Crystal & Space group & Case & Functional & Remark & Result \\
\hline
InGaZnO4 & P2/m & Al on Zn's site next to interstitial O, Ga and Zn ordered in rows, charge +1, on the O site with 2 Ga at 1.89 to 1.90 Å and 2 Zn at 1.99 to 2.34 Å, atom: Ga with 4 O at 1.83 to 1.87 Å, 1.9 Å from the defect & PBEsol ΔSCF on r2SCAN geometries & such values missed their lab check, which had only other elements & Ga 2p XPS chemical shift relative to the defect-free host 0.61 eV \\
amorphous Ga2O3 & - & Ga atom (with a share of the trapped electrons; neighbours O at 1.93, 1.93 and 1.94 Å; nearest metal Ga at 2.46 Å; 1.14 Å from the defect) at an O vacancy (charge 0; the missing O was bonded to 3 Ga; nearest metals Ga at 1.1 Å, Ga at 1.7 Å, Ga at 2.6 Å, Ga at 3.1 Å and Ga at 3.5 Å) & LAK ΔSCF on r2SCAN geometries & not checked against measurements; a learned potential made the glass & Ga 2p core-level binding energy shift relative to the Ga average in the defect-free film 0.03 eV \\